Calculated properties

Compound, Case, Method, Remark, Quadrupole coupling C_Q of ¹⁷O [MHz]
melt-quenched amorphous InGaZnO4 (quench rate 270 K/ps), "O atom (bonded to 2 Ga; to 1 In and 2 Ga without the defect; 3.45 Å from the defect) at an O vacancy (charge +2; the missing O was bonded to 1 In and 2 Zn; nearest metals Zn at 2.6 Å, Zn at 2.7 Å, In at 3.1 Å, Zn at 3.5 Å and Ga at 3.6 Å)", LAK on r2SCAN geometries, such values missed their lab check; a learned potential made the glass; includes a lasting rearrangement of the glass, 3.82